scalar-relativistic ωB97M-V run on isolated Ta⁰–Pb⁰ atom pair, pair energy minus the sum of the isolated-atom energies, lowest state found (remark: not checked against measurements) finished: interaction energy (1 Å apart) = 343.7 eV, interaction energy (1.1 Å apart) = 220.8 eV